Calculated properties

r2SCAN ΔSCF on r2SCAN+rVV10 geometries gives a Hf atom (in Cl3Hf; bonded to 3 Cl, and to 2 N of the surface) of the adsorbed product of the step N-H* + HfCl4 → N-HfCl3* + HCl on Si(100)-(2×1) with one NH2 and one H coadsorbed on each dimer in a non-alternating arrangement along the row (surface coverage 0.85 nm⁻²) (remark: not checked against measurements; the product may have lower forms; less sure for a transition metal in a compound) a Hf 4f7/2 BE shift, initial-state part (reference: Hf bonded to 4 Cl in gas-phase HfCl4) of -1.81 eV. r2SCAN ΔSCF on r2SCAN+rVV10 geometries gives a Hf atom (in C10H12HfLaO3; bonded to 3 O, and to 2 O of the surface) of the adsorbed product of the step Hf-O-H* + LaCp3 → Hf-O-La(C5H5)2* + CpH (earlier: HfCl4 binds at O-H and loses Cl as HCl, then H2O replaces the grafted group's Cl with OH, releasing HCl (three times)) on α-cristobalite SiO2 (101) with silanol number αOH = 4.9 nm⁻² (single silanols) (surface coverage 0.61 nm⁻²) (remark: not checked against measurements; the product may have lower forms; less sure for a transition metal in a compound) a Hf 4f7/2 BE shift, initial-state part (reference: Hf bonded to 4 Cl in gas-phase HfCl4) of -1.34 eV.